Simulation summary

Formula  Symmetry  Case  measured  Method  Remark  Result
rock-salt SrSe  -  uniaxial strain ∥ [001]: +2.4%  unstrained SrSe (Fm-3m): zone-centre TO phonon 141 cm⁻¹  GGA-PBEsol  without LO-TO splitting  highest Γ-point phonon frequency 141 1/cm
Ru<sub>5</sub>Ni<sub>3</sub>  #25  -  -  PET-OMat-S (machine-learned potential)  -  bulk elastic modulus 256 GPa
HfTiCl<sub>8</sub>  #3  uniaxial strain ∥ [001]: +1.5%  -  PBE+D3(BJ)  -  volume 27 A^3/atom
Li<sub>6</sub>MgBr<sub>8</sub>  #225  at the lattice parameters of Li<sub>6</sub>MgCl<sub>8</sub>  -  HSE06@PBE  -  calculated band gap 6.1 eV